DFT results

| Crystal | Space group | Case | Method | Remark | Result |
|---|---|---|---|---|---|
| monoclinic Pd4GeSi | #12 | (100)-oriented surface, 9.9 Å slab | DFT-PBEsol | - | work function 4.59 eV |
| rhombohedral intermetallic Au2In3Sn | #160 | Bi-for-Sn substitution, sublattice concentration 1/4 | DFT-PBEsol | - | density of states within about 0.4 eV of the Fermi level 0.355 states/eV per atom |
| orthorhombic lithium gallium sulfide LiGaS2 | #31 | (100)-oriented surface, 13.3 Å slab | HSE06@PBE | - | ionization potential 6.78 eV |
| hexagonal La2Ru6SiGe3 | #187 | - | optB88-vdW | - | computed band gap 0.00 eV |
| rhombohedral lead aluminum tin oxide PbAl2SnO6 | #146 | - | HSE06@PBE | doubtful | computed widest gap near the Fermi level 2.363 eV |
| rhombohedral gallium aluminum oxide Ga3AlO6 | #146 | neutral Ga vacancy (site 3 of 3), periodic cell with 40 atoms | DFT-r2SCAN | - | net spin moment of the cell 3 μB; largest spin moment on one atom 0.586 μB |
| intermetallic MgCd3 | - | (0001) surface slab, roughly 10 Å in thickness, outermost Mg sites occupied by Li | DFT-PBE | doubtful | density of states within about 0.2 eV of the Fermi level 0.342 states/eV per atom |
| monoclinic Pb2SSe | #10 | (110)-oriented surface, 11.0 Å slab | DFT-PBEsol | - | mean distance to the nearest neighbour 2.787 Å; distance between the film's outermost nuclei 9.830 Å; shortest distance between two atoms 2.653 Å |